First-principles data

| formula | symmetry | case | functional | remark | result |
|---|---|---|---|---|---|
| davemaoite (calcium metasilicate) | Pm-3m, No. 221 | substitutional yttrium impurity at the calcium site, doped with 12.5% yttrium | r²SCAN | doubtful | total spin moment ms of the cell 0.105 μB; largest single-site spin moment (m_max) 0.025 μB |
| Sn2Au3Sb2 | C2/m, No. 12 | substitutional lithium impurity at the gold site (7-fold site), substitution level 1/12 | HSE | - | electronic density of states near the Fermi level (within about 0.4 eV) 0.354 states/eV per atom |
| CoK5PoO2 | P4/mmm, No. 123 | substitutional tellurium impurity at the polonium site, substitution level 1/4 | r²SCAN+rVV10 | - | total spin moment ms of the cell 8 μB; largest single-site spin moment (m_max) 1.752 μB |
| Sn3Pt2 | P63/mmc, No. 194 | - | vdW-DF3-opt2 | - | electronic density of states near the Fermi level (within about 0.4 eV) 0.349 states/eV per atom |